First-principles data

r2SCAN+D4 gives an ultrathin sheet of InSiTe3 (P-31m) (1 layer) an electron affinity (EA) of 4.33 eV.
MS-PBEl gives the neutral point defect V_La in La2Au3GaAl4 (P-4m2) (30-atom cell) a density of states within about 0.4 eV of the Fermi energy of 0.455 states/eV per atom.
MACE-MPA-0 (machine-learned potential) gives ordered GaP0.6As0.4 (Cm) a lowest ω_opt(Γ) (< 0 if imaginary) of 75.83 cm-1.
rVV10 gives SrPb2Br6 (C2/m) a calculated band gap Eg of 2.26 eV.